Computed values

[transition-state theory on rev-vdW-DF2//r2SCAN+rVV10] clean TiN(100), tricarbonyl(1,3-cyclohexadiene)ruthenium adsorbed on a full inhibitor layer of 3-hexyne (bound by hexyne → C6H9* + ½ H2; 2.8 per nm²), 1.78 nm² slab cell, gas phase at 10 Pa (remark: not checked against measurements; with estimated vibrations): log10 of the equilibrium fractional coverage by the intact molecule, ignoring reactions (250 °C) = -12.0
[transition-state theory on optB88-vdW//r2SCAN+rVV10] clean (111) facet of Cu, bis(ethylcyclopentadienyl)ruthenium adsorbed on a full inhibitor layer of butyl(dimethylamino)dimethylsilane (bound by SiMe2(nBu)(NMe2) → SiC8H20N* + ½ H2; 1.3 per nm²), 1.48 nm² slab cell, gas phase at 10 Pa (remark: not checked against measurements; with estimated vibrations): log10 of the equilibrium fractional coverage by the intact molecule, ignoring reactions (250 °C) = -4.6
[transition-state theory on optB88-vdW//r2SCAN+rVV10] amorphous HfO2 with 6.7 OH per nm², Ge2H6 adsorbed, 1.19 nm² cell, gas at 10 Pa (remark: not checked against measurements; one patch of a glass that a learned potential made): log10 of the equilibrium fractional coverage by the intact molecule, ignoring reactions (250 °C) = -5.6
[transition-state theory on r2SCAN+rVV10] amorphous Al2O3 with 7.2 OH/nm², H2 adsorbed on a full inhibitor layer of trimethoxy(phenyl)silane (bound by SiPh(OMe)3 + H* → SiC8H11O2* + CH4O; 1.8 per nm²), 1.11 nm² slab cell, gas phase at 10 Pa (remark: this method missed its lab check on layers' densities and losses; one patch of a glass that a learned potential made; the slab has a lower form): log10 of the equilibrium fractional coverage by the intact molecule, ignoring reactions (250 °C) = -8.5
[transition-state theory on rev-vdW-DF2//r2SCAN+rVV10] Si(100)-(2×1), with one H on each dimer atom, carrying the product of Si-H* + MoO2Cl2 → Si-MoO2Cl* + HCl (with one of its O inserted into a bond of the surface), H2 adsorbed, 1.18 nm² slab cell, gas phase at 10 Pa (remark: not checked against measurements; a structure isn't fully relaxed; the precursor's own reaction is doubtful): log10 of the equilibrium fractional coverage by the intact molecule, ignoring reactions (250 °C) = -9.6
[transition-state theory on rev-vdW-DF2//r2SCAN+rVV10] amorphous SiO2 with 4.1 OH/nm², bis(ethylcyclopentadienyl)ruthenium adsorbed on a full inhibitor layer of benzoic acid (bound by PhCOOH + OH* → C7H5O2* + H2O; 3.4 per nm²), 1.45 nm² slab cell, gas phase at 10 Pa (remark: not checked against measurements; one patch of a glass that a learned potential made; the slab has a lower form; with estimated vibrations): log10 of the equilibrium fractional coverage by the intact molecule, ignoring reactions (250 °C) = -8.5
[transition-state theory on rev-vdW-DF2//r2SCAN+rVV10] clean (0001) facet of Ru, methoxo(methyl)bis(methylcyclopentadienyl)hafnium adsorbed, 1.01 nm² slab cell, gas phase at 10 Pa (remark: this method missed its lab check on desorption; crowded by its periodic images; the adsorbed molecule has a nearly broken bond): log10 of the equilibrium fractional coverage by the intact molecule, ignoring reactions (250 °C) = 0.0
[transition-state theory on optB88-vdW//r2SCAN+rVV10] bare W(110), MoCl5 adsorbed on a full inhibitor layer of butanethiol (bound by BuSH → C4H9S* + ½ H2; 6.1 per nm²), less one molecule per cell,, 1.48 nm² cell, gas at 10 Pa (remark: not checked against measurements; it binds more strongly between the inhibitors; the adsorbed precursor is ionized, so this holds only at about one per cell; the reference layer relaxed to a lower form; with estimated vibrations): log10 of the equilibrium fractional coverage by the intact molecule, ignoring reactions (400 °C) = 0.0
[transition-state theory on r2SCAN+rVV10] wurtzite CoO(0001) with 5.7 bridging OH per nm² (a model of cobalt's native oxide), MoO2Cl2 adsorbed on a full inhibitor layer of butylphosphonic acid (bound by BuPO3H2 → PC4H10O3* + H*; 2.8 per nm²), less one molecule per cell,, 1.40 nm² cell, gas at 10 Pa (remark: not checked against measurements; with estimated vibrations): log10 of the equilibrium fractional coverage by the intact molecule, ignoring reactions (400 °C) = 0.0
[transition-state theory on rev-vdW-DF2//r2SCAN+rVV10] clean (110) facet of Mo, Si(NCO)4 adsorbed on a full inhibitor layer of aniline (bound by aniline → C6H6N* + ½ H2; 2.6 per nm²), 1.54 nm² slab cell, gas phase at 10 Pa (remark: not checked against measurements; with estimated vibrations): log10 of the equilibrium fractional coverage by the intact molecule, ignoring reactions (250 °C) = -8.4
[transition-state theory on optB88-vdW//r2SCAN+rVV10] amorphous WO3 with 4.1 OH per nm² (a model of tungsten's native oxide), HfCl4 adsorbed on a full inhibitor layer of 3-hexyne (bound by hexyne + H* → C6H11*; 2.7 per nm²), 1.46 nm² cell, gas at 10 Pa (remark: not checked against measurements; one patch of a glass that a learned potential made; with estimated vibrations): log10 of the equilibrium fractional coverage by the intact molecule, ignoring reactions (250 °C) = -7.5